Calculated properties

According to ωB97X-D3(BJ), the gas-phase abstraction Rh(EtCp)(CO)2 + O → Rh(cyclo[C(CHCH3)CHCHCHCH])(CO)2 + OH has a net atomic charge of Rh in the first product by Hirshfeld partitioning of 0.21 e, a d(O–H) of the new bond in the second product of 0.98 Å, a second-product Mayer bond order for the newly created O–H bond of 0.99 and an O Hirshfeld charge (product 2) of -0.17 e.
At the ωB97X-D3(BJ) level, the gas-phase abstraction Rh(EtCp)(chd) + OH → Rh(cyclo[C(CHCH3)CHCHCHCH])(chd) + H2O (chd: 1,3-cyclohexadiene) shows a net atomic charge of Rh in the first product by Hirshfeld partitioning of 0.33 e, a d(O–H) of the new bond in the second product of 0.96 Å, a second-product Mayer bond order for the newly created O–H bond of 1.00 and an O Hirshfeld charge (product 2) of -0.33 e.